Simulation summary

SnPb3Te2S2 (P4/mmm)
functional: PBE
average volume per atom: 31.1 Å³/atom

WVSi4 (C2/m)
functional: PET-OMAD-S (machine-learned potential)
heat of formation: -0.50 eV/atom

InYN2 (P4/mmm), (110) facet, 9.5 Å slab
functional: PBE
average DOS within approximately ±0.2 eV of the Fermi level: 0.051 states/eV per atom

Cs2PtCl3I3 (R3m), (11-20) surface, 16.1 Å film
functional: PBE
ionisation energy: 5.99 eV

ilmenite-type LiAsO3 (R-3), F_O, 1/24 substitution
functional: PBE+D4
M_tot per cell: 1 μB
largest atomic spin magnetic moment: 0.410 μB

VNbIr2O8 (Pmmm), N_O (next to 1 Ir and 2 Nb), 1/16 substitution
functional: PBEsol
average DOS within approximately ±0.4 eV of the Fermi level: 0.453 states/eV per atom
spin polarization ratio near the Fermi energy: 25.33 %
M_tot per cell: 1.398 μB
largest atomic spin magnetic moment: 0.664 μB

Hg2CdS3 (P3m1), (11-20) facet, 4.2 Å slab
functional: PBE
⟨dNN⟩: 2.490 angstrom
z_max − z_min of the slab's atomic positions: 2.482 angstrom
shortest interatomic contact: 2.486 angstrom

ZrTiN2 (C2/m), (010) surface, 4.7 Å film
functional: PET-OMat-S (machine-learned potential)
surface energy: 2.49 J m-2